{"compound": "O vacancy near the interface of a HfO2 and SiO2 bilayer on Si(110), HfO2 outermost", "system": "interface 2: first SiO2/HfO2 interface, depth in amorphous HfO2: 0.9 Å, nearest neighbors of site: 3 Hf", "method": "HSE", "remark": "one site in one model; shallow levels aren't counted; a lower structure may be missing", "stable charge with the Fermi level at the VBM of Si [e]": 2, "stable charge with the Fermi level at the CBM of Si [e]": 0.00}
{"compound": "H interstitial near the SiO2–Si(111) interface", "system": "amorphous SiO2 layer, 1.2 Å away from interface 2, bonded to 1 oxygen when the charge is +1 and to 1 silicon when it is -1", "method": "HSE", "remark": "one site in one model; shallow levels aren't counted; a stable charge may be missing", "stable charge with the Fermi level at the VBM of Si [e]": 1, "stable charge with the Fermi level at the CBM of Si [e]": -1}